Simulation summary

Formula, Symmetry, System, Theory, Result
L10 CoNi (110), -, film 6.9 angstroms in thickness, DFT (LDA), vacuum work function 4.73 eV
orthorhombic AsNb2P (010), Imm2, film 6.8 angstroms in thickness, DFT-PBEsol, surface formation energy 2.68 J/m^2